First-principles data

* indium gallium oxide (amorphous, 2 In per 1 Ga), O atom (bonded to 3 In at 2.11 to 2.15 Å), defect-free, quenched sample 7: r2SCAN (remark: such values missed their lab check; a learned potential made the glass) ¹⁷O NMR quadrupolar coupling parameter C_Q 4.98 MHz, EFG asymmetry parameter η 0.36